We ran r²SCAN on GaNaGe2O6 [C2/c, monoclinic] (remark: with a line 96% as strong at 838 cm⁻¹) and found that its frequency of the strongest IR mode between 770 and 1250 cm⁻¹ is 811 cm⁻¹.